Calculated properties

- SiGe(110) covered by Sr$_5$Ge$_3$: r²SCAN with HSE06 band edges electron Schottky barrier 0.65 eV, hole Schottky barrier 0.39 eV